Within DFT-LDA, SiSn (space group P63mc) (at 4 GPa) is found to have a calculated lowest direct bandgap of 0.450 eV.